DFT-PBE predicts that half-Heusler YPtSb (+2% equibiaxial strain in (001)) (remark: without LO-TO splitting) has a highest optical phonon frequency at Γ of 179 cm^-1.